DFT results

1. BaAg₂Te₂ (barium silver telluride) (Pnma), (210)-oriented surface: r2SCAN+rVV10 ionisation energy 4.73 eV
2. CdIn₄As₄Se(010) surface (Pmn2₁): r2SCAN ionisation energy 5.08 eV